{"formula": "FeGaF6", "sg": "Imma", "xc": "PBE+U", "formation enthalpy [eV/atom]": -2.78}
{"formula": "Na2CdSe2", "sg": "Cc", "xc": "DFT-HSE06", "cell volume per atom [Å^3/atom]": 26.4}
{"formula": "HfZrBr4", "sg": "P-6m2", "xc": "r2SCAN+rVV10", "magnetic moment [Bohr magnetons per atom]": 0.00}
{"formula": "Cs2KAu3Bi2", "sg": "R3m", "xc": "r2SCAN+rVV10", "ρ [g/cc]": 7.89, "cohesive energy (E_coh) [eV/atom]": 2.81}
{"formula": "Ba3SnSe3Cl2", "sg": "P63/mcm", "xc": "DFT-HSE06", "calculated lowest direct bandgap [eV]": 2.20}
{"formula": "iron(III) arsenate", "sg": "I41md", "xc": "r2SCANh", "calculated lowest direct bandgap [eV]": 2.28, "ρ [g/cc]": 5.56, "lab value": "FeAsO4 (monoclinic, P21/c): density 4.32 g/cm³ (single crystal, specific gravity)"}
{"formula": "Ti2CrH6", "sg": "I4/mmm", "xc": "DFT-PBE", "cell volume per atom [Å^3/atom]": 6.6}
{"formula": "Ca2ScRuO6", "sg": "P1", "xc": "DFT-r2SCAN", "ρ [g/cc]": 4.49, "formation energy with respect to competing phases [meV per atom]": 73, "cohesive energy (E_coh) [eV/atom]": 5.85}
{"formula": "Ni5Be3", "sg": "P4/mmm", "xc": "DFT-r2SCAN", "ρ [g/cc]": 7.20, "cohesive energy (E_coh) [eV/atom]": 4.61, "DOS at the Fermi level [per eV per atom]": 0.46}
{"formula": "CaHg6F8", "sg": "R-3m", "xc": "r2SCAN+rVV10", "formation enthalpy [eV/atom]": -1.89}
{"formula": "barium metaniobate", "sg": "Pbam", "xc": "DFT-HSE06", "magnetic moment [Bohr magnetons per atom]": 0.00}
{"formula": "Pd6In5", "sg": "P3m1", "xc": "DFT-r2SCAN", "magnetic moment [Bohr magnetons per atom]": 0.00}